First-principles data

α-cristobalite SiO2(101) with 2.4 OSiMe3 and 2.4 OH per nm², surface O atom (bonded to H and Si, and to B of the adsorbate; 3.3 Å below the adsorbate-free surface's top heavy atom) beside intact adsorbed BCl3, coverage 0.61 per nm²; HSE06 ΔSCF on r2SCAN+rVV10 geometries (remark: its lab check passed, but had no case like this; one of several forms of this termination; at best metastable, as a reacted form is lower); binding energy E_b of the oxygen 1s level with respect to the vacuum level of the surface without adsorbates (calibrated to one measured line) 539.74 eV; O 1s core-level shift with respect to the substrate line 2.52 eV